DFT results

[DFT-r2SCAN] Cu2CeLiAs2 [P-3m1]: elongation of the crystal's equilibrium form = 1, equilibrium crystal shape (ECS) flatness = 1.37, fraction of the Wulff shape covered by the predominant {hkl} family = 48 %, weighted surface energy γ̄ (Wulff shape) = 0.71 J/m², 5 nm particle formation energy = -0.723 eV/atom, sphericity of the equilibrium crystal shape = 0.86
[DFT-r2SCAN] monoclinic CoAs2: elongation of the crystal's equilibrium form = 1.06, equilibrium crystal shape (ECS) flatness = 1.19, fraction of the Wulff shape covered by the predominant {hkl} family = 24 %, weighted surface energy γ̄ (Wulff shape) = 1.31 J/m², 5 nm particle formation energy = -0.112 eV/atom, sphericity of the equilibrium crystal shape = 0.91
[DFT-r2SCAN] Sc2Ge2O7 [P21/c]: elongation of the crystal's equilibrium form = 1.05, equilibrium crystal shape (ECS) flatness = 1.2, fraction of the Wulff shape covered by the predominant {hkl} family = 30 %, weighted surface energy γ̄ (Wulff shape) = 0.97 J/m², 5 nm particle formation energy = -2.593 eV/atom, sphericity of the equilibrium crystal shape = 0.90
[r²SCAN+rVV10] ZnHg2MgTe4 [I-42m]: elongation of the crystal's equilibrium form = 1, equilibrium crystal shape (ECS) flatness = 1.32, fraction of the Wulff shape covered by the predominant {hkl} family = 44 %, weighted surface energy γ̄ (Wulff shape) = 0.33 J/m², 5 nm particle formation energy = -0.368 eV/atom, sphericity of the equilibrium crystal shape = 0.90
[DFT-r2SCAN] Sn2FeZr6 [P-62m]: elongation of the crystal's equilibrium form = 1.05, equilibrium crystal shape (ECS) flatness = 1, fraction of the Wulff shape covered by the predominant {hkl} family = 36.5 %, weighted surface energy γ̄ (Wulff shape) = 1.62 J/m², 5 nm particle formation energy = -0.112 eV/atom, sphericity of the equilibrium crystal shape = 0.97
[DFT-r2SCAN] perovskite VLaO3 [Pnma]: elongation of the crystal's equilibrium form = 1.03, equilibrium crystal shape (ECS) flatness = 1.028, weighted surface energy γ̄ (Wulff shape) = 1.33 J/m², 5 nm particle formation energy = -3.159 eV/atom, sphericity of the equilibrium crystal shape = 0.92
[DFT-r2SCAN] Tc2NbTi [Fm-3m]: elongation of the crystal's equilibrium form = 1, equilibrium crystal shape (ECS) flatness = 1, fraction of the Wulff shape covered by the predominant {hkl} family = 43 %, weighted surface energy γ̄ (Wulff shape) = 2.974 J/m², 5 nm particle formation energy = -0.166 eV/atom, sphericity of the equilibrium crystal shape = 0.97
[DFT-r2SCAN] BaO2·8H2O [C2/c]: elongation of the crystal's equilibrium form = 1.02, equilibrium crystal shape (ECS) flatness = 1.588, fraction of the Wulff shape covered by the predominant {hkl} family = 33 %, weighted surface energy γ̄ (Wulff shape) = 0.36 J/m², 5 nm particle formation energy = -1.144 eV/atom, sphericity of the equilibrium crystal shape = 0.90
[DFT-r2SCAN] Li3Cu4Si2 [P-3m1]: elongation of the crystal's equilibrium form = 1, equilibrium crystal shape (ECS) flatness = 1.55, fraction of the Wulff shape covered by the predominant {hkl} family = 40 %, weighted surface energy γ̄ (Wulff shape) = 0.90 J/m², 5 nm particle formation energy = -0.120 eV/atom, sphericity of the equilibrium crystal shape = 0.87
[r²SCAN+rVV10] Sc9Te2 [Cmc21]: elongation of the crystal's equilibrium form = 1.03, equilibrium crystal shape (ECS) flatness = 1.16, fraction of the Wulff shape covered by the predominant {hkl} family = 23 %, weighted surface energy γ̄ (Wulff shape) = 1.265 J/m², 5 nm particle formation energy = -0.283 eV/atom, sphericity of the equilibrium crystal shape = 0.95
[DFT-r2SCAN] Ba2NaO [Cmme]: elongation of the crystal's equilibrium form = 1.47, equilibrium crystal shape (ECS) flatness = 1.009, weighted surface energy γ̄ (Wulff shape) = 0.27 J/m², 5 nm particle formation energy = -1.329 eV/atom, sphericity of the equilibrium crystal shape = 0.92
[r²SCAN+rVV10] Bi4Ba3Li4 [Immm]: elongation of the crystal's equilibrium form = 1.01, equilibrium crystal shape (ECS) flatness = 1.106, fraction of the Wulff shape covered by the predominant {hkl} family = 29 %, weighted surface energy γ̄ (Wulff shape) = 0.64 J/m², 5 nm particle formation energy = -0.800 eV/atom, sphericity of the equilibrium crystal shape = 0.95
[r²SCAN+rVV10] ruarsite (RuAsS): elongation of the crystal's equilibrium form = 1.02, equilibrium crystal shape (ECS) flatness = 1.28, fraction of the Wulff shape covered by the predominant {hkl} family = 32 %, weighted surface energy γ̄ (Wulff shape) = 1.53 J/m², 5 nm particle formation energy = -0.423 eV/atom, sphericity of the equilibrium crystal shape = 0.901
[DFT-r2SCAN] Co3Pd4 [C2/m]: elongation of the crystal's equilibrium form = 1.01, equilibrium crystal shape (ECS) flatness = 1.01, weighted surface energy γ̄ (Wulff shape) = 1.69 J/m², 5 nm particle formation energy = 0.219 eV/atom, sphericity of the equilibrium crystal shape = 0.93
[r²SCAN+U] Mo2O3 [R-3c]: elongation of the crystal's equilibrium form = 1, equilibrium crystal shape (ECS) flatness = 1.12, fraction of the Wulff shape covered by the predominant {hkl} family = 54 %, weighted surface energy γ̄ (Wulff shape) = 1.62 J/m², 5 nm particle formation energy = -1.766 eV/atom, sphericity of the equilibrium crystal shape = 0.91
[DFT-r2SCAN] half-Heusler FeTiSb: elongation of the crystal's equilibrium form = 1, equilibrium crystal shape (ECS) flatness = 1, fraction of the Wulff shape covered by the predominant {hkl} family = 48.5 %, weighted surface energy γ̄ (Wulff shape) = 1.57 J/m², 5 nm particle formation energy = -0.137 eV/atom, sphericity of the equilibrium crystal shape = 0.97